Simulation summary

Compound; Symmetry; measured; Theory; Formation energy [eV/atom]
Na2In2S3Te; C2, No. 5; -; DFT (PBEsol); -0.77
SiO2; Fd-3m, No. 227; formation enthalpy = -209.3 kcal/mol (β-cristobalite, 298 K); DFT (LDA); -3.13